Calculated properties

ZnSe (zinc selenide), (101̄0) thin film, about 10 Å thick, with tellurium in place of the outermost selenium by HSE => electron affinity 3.23 eV